Nb2Pt9Al [P4/mmm] by r2SCAN+D3(BJ) => density of states within about 0.4 eV of the Fermi level 0.684 states/eV per atom